| Compound | Symmetry | Case | Theory | Atomic volume [Å3/atom] |
|---|---|---|---|---|
| tetragonal PbAl2SrO6 | P4/mmm | - | DFT-PBE | 11 |
| tetragonal Rh2VTa | P4/mmm | - | PET-OMat-S (machine-learned potential) | 15 |
| hexagonal CoMoSi | P-62m | +0.75% uniaxial strain along [11-20] | PET-MAD-S 1.6 (machine-learned potential) | 12 |
| orthorhombic AgIrW2 | Pmm2 | at 3 GPa | optB86b-vdW | 15 |